Simulation summary

* K6S2Se [I4/mmm]: optB88-vdW electron effective mass 0.32 m_e
* V<sub>4</sub>I<sub>5</sub>Br<sub>3</sub> [#8]: rVV10 (remark: not the ground state; doubtful) electron effective mass 1.51 m_e
* Cd2HgZnSe4 [P-4m2]: GLLB-SC electron effective mass 0.07 m_e
* RbCsO [#216]: DFT-HSE06 electron effective mass 0.36 m_e
* H<sub>2</sub>AsPZrO<sub>6</sub> [#156]: DFT (LDA) (remark: doubtful) electron effective mass 0.85 m_e
* Al<sub>2</sub>NaKPo<sub>3</sub>Te [#5]: DFT (LDA) electron effective mass 0.26 m_e
* LiICl<sub>2</sub> [#166]: rMS-RPBEl (remark: doubtful: it relaxed to a cell whose proportions differ from the given one's by over 8%) electron effective mass 5.21 m_e
* Bi<sub>4</sub>SnSe<sub>7</sub> [#164]: DFT (LDA) (remark: doubtful: the gap is so narrow that the bands may be inverted) electron effective mass 0.12 m_e
* Al8Sb5As3 [R3]: r2SCAN+D4 electron effective mass 0.06 m_e
* PtSn<sub>2</sub>Hf<sub>2</sub>S<sub>10</sub> [#164]: DFT-HSE06 electron effective mass 0.59 m_e
* ScYO<sub>2</sub>S [#99]: LMBJ electron effective mass 0.83 m_e
* Cs2Na3LiAs2 [Pm]: DFT-PBEsol (remark: doubtful: the gap is so narrow that the bands may be inverted) electron effective mass 0.11 m_e
* YBa<sub>2</sub>AsO<sub>6</sub> [#225]: MS2 electron effective mass 0.53 m_e
* RhAgTl<sub>2</sub>H<sub>6</sub> [#164]: LAK electron effective mass 0.50 m_e
* ScTaO<sub>4</sub> (scandium tantalate) [#14]: WC electron effective mass 0.64 m_e
* Mg2Ta2O7 [C2/m]: mTASK electron effective mass 2.15 m_e
* InPS<sub>3</sub>Se [#1]: DFT-r2SCAN (remark: doubtful) electron effective mass 1.09 m_e
* CsYTlInI6 [R3]: DFT-r2SCAN (remark: doubtful) electron effective mass 2.47 m_e
* Rb4Se3S [P3m1]: MS2 electron effective mass 0.63 m_e
* Cd<sub>3</sub>ZnC<sub>4</sub>N<sub>8</sub> [#166]: AM05 electron effective mass 0.71 m_e
* Mg2Ga2S3Te2 [P-3m1]: HLE17 electron effective mass 0.37 m_e
* Au<sub>2</sub>AgTeSe<sub>3</sub>I [#8]: AK13 (remark: doubtful) electron effective mass 0.45 m_e
* Co<sub>4</sub>V<sub>4</sub>SiGe<sub>3</sub> [#215]: DFT-PBEsol electron effective mass 0.38 m_e
* Ga<sub>3</sub>AlSr<sub>2</sub>S<sub>4</sub>Se<sub>4</sub> [#6]: PBEsol+D3(BJ) electron effective mass 0.49 m_e
* TlCu<sub>2</sub>BSe<sub>4</sub> [#82]: DFT-HSE06 electron effective mass 0.11 m_e
* Zn<sub>2</sub>Cu<sub>4</sub>SiGeS<sub>8</sub> [#6]: HISS electron effective mass 0.29 m_e
* SnZn<sub>2</sub>Se<sub>4</sub> [#111]: DFT-PBEsol electron effective mass 0.09 m_e
* Si<sub>2</sub>MoWO<sub>10</sub> [#2]: DFT-r2SCAN (remark: doubtful) electron effective mass 1.14 m_e
* Ga<sub>2</sub>In<sub>2</sub>S<sub>3</sub>Se [#160]: r2SCAN+D3(BJ) electron effective mass 0.18 m_e
* Ga5Al2PAs6 [R3m]: DFT-PBEsol electron effective mass 0.06 m_e
* SnSrTeO<sub>6</sub> [#149]: DFT-PBEsol electron effective mass 0.42 m_e
* Rb2ZnCl4 [I4/mmm]: LDA+U electron effective mass 0.47 m_e